{"formula": "diamond (C)", "case": "B interstitial, N↑ − N↓ equivalent to 0 μB at q = -1 and 1 μB at q = -2, higher-lying local minimum at q = -1", "xc": "HISS", "remark": "the same atoms are lower as another defect; a lower electronic state was found; such values missed their lab check", "vertical emission energy if radiative (electron capture at charge -1) [eV]": 0.41, "vertical photoionization energy (electron release from charge -2) [eV]": 1.10, "vertical emission energy if radiative (hole capture at charge -2) [eV]": 4.92, "vertical photoionization energy (hole release from charge -1) [eV]": 5.61}
{"formula": "4H-SiC", "sg": "P6₃mc, hexagonal", "case": "Si antisite on the C site neighboring a C vacancy, one C(h) and one C(k) site, total magnetic moment 1 μB in charge state +1 and 0 μB in charge state 0, metastable configuration for charge +1", "xc": "HISS", "remark": "such values missed their lab check", "vertical emission energy if radiative (electron capture at charge +1) [eV]": 1.44, "vertical photoionization energy (electron release from charge 0) [eV]": 2.77, "vertical emission energy if radiative (hole capture at charge 0) [eV]": 0.91, "vertical photoionization energy (hole release from charge +1) [eV]": 2.24}
{"formula": "HfZrO4", "sg": "Pc", "case": "Y on Zr's site next to a vacancy of O, on the O site with 1 Hf + 2 Zr neighbours at a mean 2.11 Å, net spin 0 μB at charge +1 and 1 μB at charge 0", "xc": "HISS", "remark": "the host also self-traps holes; such values missed their lab check", "vertical emission energy if radiative (hole capture at charge 0) [eV]": 3.27, "vertical photoionization energy (hole release from charge +1) [eV]": 5.79}
{"formula": "α-quartz SiO2", "sg": "P3221", "case": "N on O's site next to interstitial H, net spin 1 μB at charge +1 and 0 μB at charge 0", "xc": "r²SCAN", "remark": "such energies were too low in their lab check", "vertical emission energy if radiative (electron capture at charge +1) [eV]": 4.87, "vertical photoionization energy (hole release from charge +1) [eV]": 1.74}
{"formula": "monoclinic ZrO2", "sg": "P21/c", "case": "interstitial Zr, net spin 0 μB at charge +4 and 1 μB at charge +3", "xc": "HISS", "remark": "an unsure charge correction; such values missed their lab check", "vertical emission energy if radiative (electron capture at charge +4) [eV]": 1.71, "vertical photoionization energy (electron release from charge +3) [eV]": 3.52}
{"formula": "alpha-Al2O3", "sg": "R-3c", "case": "Sn on Al's site, net spin 1 μB at charge 0 and 0 μB at charge -1", "xc": "HSE06", "remark": "one charge is never the lowest (negative U); such energies were too low in their lab check", "vertical emission energy if radiative (electron capture at charge 0) [eV]": 0.85, "vertical photoionization energy (electron release from charge -1) [eV]": 3.93, "vertical emission energy if radiative (hole capture at charge -1) [eV]": 4.19, "vertical photoionization energy (hole release from charge 0) [eV]": 7.27}
{"formula": "monoclinic HfO₂", "sg": "P2₁/c, monoclinic", "case": "substitutional W on the Hf site neighboring a H interstitial, spin state with total moment 0 μB for defect charge +3 and 1 μB for defect charge +2", "xc": "HISS", "remark": "the pair isn't bound at some charges; the host also self-traps holes; such values missed their lab check", "vertical emission energy if radiative (hole capture at charge +2) [eV]": 1.97, "vertical photoionization energy (hole release from charge +3) [eV]": 3.96}
{"formula": "wurtzite GaN", "case": "substitutional Li on the Ga site neighboring substitutional Zn on the Ga site, spin state with total moment 2 μB for defect charge +1 and 1 μB for defect charge 0", "xc": "HISS", "remark": "such values missed their lab check", "vertical emission energy if radiative (electron capture at charge +1) [eV]": 1.96, "vertical photoionization energy (hole release from charge +1) [eV]": 2.10}